rubidium fluorosulfite (space group P21/m, monoclinic) was studied in r²SCAN+rVV10, where its work of adhesion to Ag(001) (r2SCAN+rVV10) equals 0.35 J/m², its γ_int with Ag(001) (r²SCAN+rVV10) equals 1.10 J/m² and its wetting ratio with the silver (001) surface calculated using r2SCAN with the rVV10 van der Waals correction equals 0.14.
Within r²SCAN with HSE06 band edges, a-HfSiO4 with a Co metal gate (remark: a learned potential made the glass; doubtful) is found to have a hole injection barrier of 4.31 eV.